DFT results

compound & symmetry & case & method & remark & formation energy E_f [eV] \\
\hline
InAl4As2Sb3 & Cm & neutral In-on-As antisite (site 2 of 2), 30-atom cell, from the pure elements & r2SCAN & - & 3.0 \\
Co3Pd intermetallic & P4/mmm & neutral oxygen at an interstitial site, in the cobalt-rich limit, using a cell of 32 atoms & r²SCAN+rVV10 & doubtful: it includes the strain energy of another functional's geometry & 1.6 \\
ordered PbS0.25Se0.75 & Imm2 & neutral antisite lead on the selenium sublattice (site 2 of 2), 32-atom supercell, referenced to the pure elements & r2SCAN & doubtful: it includes the strain energy of another functional's geometry & 3.2 \\
Fr4IrO4 (francium iridium oxide) & C2/m & neutral vacancy on the iridium sublattice, 36-atom supercell, referenced to the pure elements & PBEsol & not the ground state & 5.1 \\
K2PtCl6-type rubidium hafnium chloride & - & neutral hydrogen at an interstitial site, 36-atom supercell, referenced to the pure elements & r2SCAN & doubtful: it includes the strain energy of another functional's geometry & 3.0 \\
Hf3Pd4 intermetallic & R-3 & neutral antisite hafnium on the palladium sublattice (14-fold site), in the hafnium-rich limit, using a cell of 28 atoms & HSE06 & doubtful: it includes the strain energy of another functional's geometry & 1.1 \\
InBi3Te4 (indium bismuth telluride) & I4/mmm & neutral vacancy on the indium sublattice, 40-atom supercell, referenced to the pure elements & r2SCAN & - & 0.2 \\
IrRh8 intermetallic & I4/mmm & neutral oxygen at an interstitial site, in the iridium-rich limit, using a cell of 27 atoms & PBEsol & - & 1.8 \\
LaIrSb (lanthanum iridium antimonide) & P31m & neutral antisite antimony on the iridium sublattice (next to 6 La and 3 Sb), 27-atom supercell, referenced to the pure elements & optB88-vdW & doubtful: it includes the strain energy of another functional's geometry & 1.7 \\
In9Sn2Bi intermetallic & P4/mmm & neutral vacancy on the indium sublattice (site 4 of 4), 24-atom supercell, referenced to the pure elements & LDA & doubtful: it includes the strain energy of another functional's geometry & 0.5 \\
defect chalcopyrite mercury thiogallate & - & neutral sulfur interstitial, 35-atom supercell, referenced to the pure elements & PET-OMAD-S (machine-learned potential) & - & 1.6 \\
TiWMoAl9 intermetallic & Fmm2 & neutral vacancy on the aluminum sublattice (next to 8 Al, 2 Mo and 2 Ti), 36-atom supercell, referenced to the pure elements & HSE06 & doubtful: it includes the strain energy of another functional's geometry & 1.3 \\
VTi2CN2 & I4mm & neutral vacancy on the nitrogen sublattice (next to 5 Ti and 1 V), 30-atom supercell, referenced to the pure elements & PET-OMAD-S (machine-learned potential) & - & 2.7 \\
plutonium ditelluride & P4/nmm & neutral vacancy on the tellurium sublattice (5-fold site), in the tellurium-rich limit, using a cell of 24 atoms & SevenNet-0 (machine-learned potential) & - & 1.6 \\
In4GaTe4Se & Imm2 & neutral In-on-Te antisite (site 2 of 4), 30-atom cell, from the pure elements & PET-OMat-S (machine-learned potential) & - & 0.7 \\
Rb2TcF6 (rubidium technetium fluoride) & P-3m1 & neutral fluorine interstitial, 27-atom supercell, referenced to the pure elements & r²SCAN+D3(BJ) & - & -2.1 \\
Pb2Sn2S3Se & P4mm & neutral S-on-Se antisite, 32-atom cell, from the pure elements & r2SCAN & - & -0.1 \\
Ag2MnCl5 & P1 & neutral Mn-on-Ag antisite (4-fold site), 32-atom cell, from the pure elements & PBEsol & - & -1.0 \\
MgSc4RuGa2 intermetallic & R-3m & neutral vacancy on the scandium sublattice (14-fold site), 32-atom supercell, referenced to the pure elements & r²SCAN+rVV10 & - & 2.8 \\
LiZrMn2Se6 (lithium zirconium manganese selenide) & P-3m1 & neutral vacancy on the selenium sublattice (next to 3 Zr), 30-atom supercell, referenced to the pure elements & r²SCAN+rVV10 & - & 3.3 \\
ScInAl2N4 (scandium indium aluminum nitride) & Pmm2 & neutral vacancy on the aluminum sublattice (site 1 of 2), 32-atom supercell, referenced to the pure elements & PET-OMAD-S (machine-learned potential) & - & 7.7 \\
Ca3Ru4Ga4 & I-43m & neutral Ca-on-Ru antisite, 33-atom cell, from the pure elements & r²SCAN+SOC & doubtful: it includes the strain energy of another functional's geometry & 1.5 \\
BaCuAs (barium copper arsenide) & P63/mmc & neutral fluorine at an interstitial site, 24-atom supercell, referenced to the pure elements & HSE06 & doubtful: it includes the strain energy of another functional's geometry & -3.5 \\
La2PdNi3As4 (lanthanum palladium nickel arsenide) & P-4m2 & neutral antisite arsenic on the nickel sublattice (4-fold site), 30-atom supercell, referenced to the pure elements & r2SCAN & - & 1.0 \\
MnIr3 intermetallic & Pm-3m & neutral vacancy on the iridium sublattice, in the iridium-rich limit, using a cell of 32 atoms & r2SCAN & - & 2.0 \\
Ti2Zr2MoC5 (titanium zirconium molybdenum carbide) & R3m & neutral antisite zirconium on the titanium sublattice (site 2 of 2), 40-atom supercell, referenced to the pure elements & PBEsol & - & 0.1 \\
Ba3Mg2Zn & P4/mmm & neutral Zn interstitial, 24-atom cell, from the pure elements & PBEsol & doubtful & 0.5 \\
lithium peroxide & P42/mnm & neutral hydrogen at an interstitial site, in the lithium-rich limit, using a cell of 32 atoms & r²SCAN+D3(BJ) & doubtful & -0.6 \\
Sc3SnN2 (scandium tin nitride) & P63/mmc & neutral antisite scandium on the tin sublattice, 36-atom supercell, referenced to the pure elements & PBEsol & - & 1.9 \\
CoBa2Ge2O7 & P-421m & neutral hydrogen at an interstitial site, 24-atom supercell, referenced to the pure elements & r2SCAN & - & 1.7 \\
Ga4In4SSe7 & Cm & neutral vacancy on the indium sublattice (site 2 of 4), 48-atom supercell, referenced to the pure elements & HSE06+D3(BJ) & doubtful: it includes the strain energy of another functional's geometry & 2.9 \\
Ir2Cu3Al5 intermetallic & C2/m & neutral antisite aluminum on the iridium sublattice, 30-atom supercell, referenced to the pure elements & LDA & doubtful: it includes the strain energy of another functional's geometry & 1.5 \\